DFT results

strontium and tantalum co-doped Hf0.5Zr0.5O2, monoclinic P21/c polymorph, 3.12% and 6.25% of cation sites respectively (cell and ions relaxed to zero stress, single Zr15Hf14Ta2SrO64 SQS cell) was studied in r2SCAN+rVV10, where its mean Bader charge of Ta equals 3.04 e, its mean Bader charge of Hf equals 2.72 e, its mean Bader charge of Zr equals 2.68 e, its mean Bader charge of Sr equals 1.58 e and its mean Bader charge of O equals -1.34 e.